LAK on r2SCAN geometries gives an O atom (bonded to 4 Zn; 3.17 Å from the defect) at an O vacancy (charge +2; the missing O was bonded to 1 In and 3 Zn; nearest metals In at 2.1 Å, Zn at 2.3 Å, Zn at 2.7 Å, Zn at 3.1 Å and Zn at 3.2 Å) in amorphous In-Zn-O with In:Zn = 1:3 (remark: such values missed their lab check; a learned potential made the glass; the sign means little, as η is near 1) an oxygen-17 quadrupolar coupling C_Q of -2.22 MHz.
r2SCAN gives a Clᵢ center in MoSi₂ (I4/mmm, No. 139) (remark: not checked against measurements; may not be converged with the cell's size) a defect formation energy relative to the lowest-energy Cl site at the Mo-rich limit where a native defect becomes spontaneous of 6.15 eV, a defect formation energy relative to the lowest-energy Cl site at the Si-rich limit where a native defect becomes spontaneous of 5.78 eV and an E_f − E_f,min for Cl sites at mid-range chemical potentials of 4.67 eV.
ωB97X-D3(BJ) predicts that the reactant complex of the gas-phase reaction CH3CH2OH + Si(NH2)(OSiH3)3 → NH3 + Si(OSiH3)3(OCH2CH3) (singlet; second reactant: a molecular model of an amino group on oxide; surface modeled: silicon oxynitride) has a Si–O distance (bond formed in the reaction) of 3.08 angstrom and a Mayer bond order of the Si–O bond formed in the reaction of 0.04.
RPBE ΔSCF on r2SCAN+rVV10 geometries predicts that a C atom (bonded to 3 H and Si; one of 6 alike) of intact adsorbed SiMe3(NHSiMe3) on bare RuAl(110) (coverage 1.00 per nm²) (remark: not checked against measurements; at best metastable, as a reacted form is lower; the hole is probably overscreened in this small cell; a charge-transfer final state, so the main line may lie higher) has a core-level C 1s binding-energy shift (relative to C bonded to 3 H and Si in gaseous SiMe3(NHSiMe3), after adding the adsorbate-free surface's work function) of -0.08 eV.
RPBE//rev-vdW-DF2 predicts that the reaction PhEt* → cyclo[C(CHCH3)CHCHCHCHCH]* + H* on Ru(10-11) (PhEt: ethylbenzene) has a forward activation barrier from the adsorbed reactant of 0.22 eV and a transition-state energy referenced to the vapour-phase reactant of -0.38 eV.
r2SCAN predicts that a N_{O} center in ordered Hf₀.₅Zr₀.₅O₂ (Pc, No. 7) (ordered phase of the alloy, minimum-energy defect configuration at each q) (remark: not checked against measurements) has a min eig(P_ij), elastic dipole tensor, q = -1, E_F − E_VBM = 0 (positive for expansion) of 0.3 eV, an intermediate principal value of the elastic dipole tensor (positive = expansive) for charge state -1, Fermi level at the VBM of 5.2 eV and a largest eigenvalue of the defect force-dipole tensor at charge -1, with the Fermi level at the valence band edge (positive when the defect expands the lattice) of 5.9 eV.
PBEsol ΔSCF on r2SCAN+rVV10 geometries gives a surface O atom (bonded to 2 Al; 2.2 Å below the adsorbate-free surface's top heavy atom) beside reacted MoF6 (split into F5MoO (with O from the slab, with no bond to the surface) and F (on Al)) on amorphous Al2O3 with 7.2 OH per nm² (coverage 0.90 per nm²) (remark: its lab check passed, but had no case like this; one small patch, and a learned potential made the glass; the surface is metastable, as it has a lower form; includes a rearrangement of the slab; other products may be lower) an O 1s core-electron binding energy (CEBE) from the adsorbate-free substrate's vacuum level on a scale anchored to one measured line of 535.51 eV and an O 1s BE shift from the substrate signal of -0.53 eV.
r2SCAN predicts that the Ti-H pair (Ti on Mo's site and interstitial H) in Mo (Im-3m) (108-site supercell) (remark: not checked against measurements) has a binding energy of the lowest-energy configuration found (positive = attractive) of 0.245 eV.